r2SCAN+rVV10 gives octafluorocyclobutane adsorbed on Ru(0001), with a quarter layer of O in hcp hollows (2×2) (coverage 0.99 per nm², intact) a net Bader charge on the adsorbate of -0.05 e and a work function change on adsorption of -0.31 eV.